With r²SCAN+U, we obtain for monoclinic GaCrO3 (C2/c, #15) a calculated density of 5.35 g/cm3 and a decomposition energy (negative if stable) of 1 meV atom⁻¹.
Calculations on orthorhombic Mg6Au (Cmcm, #63) with DFT-r2SCAN yield a calculated density of 3.88 g/cm3, a decomposition energy (negative if stable) of 17 meV atom⁻¹, a cohesive energy of 2.18 eV per atom and a D(EF) of 0.29 per eV per atom.
Calculations on Ba3Ti2O7 (I4/mmm) with DFT-r2SCAN yield a calculated density of 6.01 g/cm3, a decomposition energy (negative if stable) of 8 meV atom⁻¹ and a cohesive energy of 6.26 eV per atom.
Calculations on tetragonal GaOsO4 (I4_1md, #109) with DFT-r2SCAN yield a calculated density of 8.57 g/cm3, a decomposition energy (negative if stable) of 0 meV atom⁻¹ and a cohesive energy of 5.18 eV per atom.
Calculations on RbAuS (Cmcm) with r²SCAN+rVV10 yield a calculated density of 6.05 g/cm3, a decomposition energy (negative if stable) of -29 meV atom⁻¹ and a cohesive energy of 3.43 eV per atom.
Calculations on Zr2NbSi2 (P4/mbm) with DFT-r2SCAN yield a calculated density of 6.20 g/cm3, a decomposition energy (negative if stable) of -12 meV atom⁻¹, a cohesive energy of 6.34 eV per atom and a D(EF) of 0.36 per eV per atom.
With r²SCAN+rVV10, we obtain for cubic AsTe (Fm-3m, #225) a calculated density of 6.63 g/cm3, a decomposition energy (negative if stable) of 124 meV atom⁻¹, a cohesive energy of 2.65 eV per atom and a D(EF) of 0.48 per eV per atom.
Calculations on CaPd2Ga (Pnma) with DFT-r2SCAN yield a calculated density of 7.24 g/cm3, a decomposition energy (negative if stable) of 35 meV atom⁻¹, a cohesive energy of 4.06 eV per atom and a D(EF) of 0.44 per eV per atom.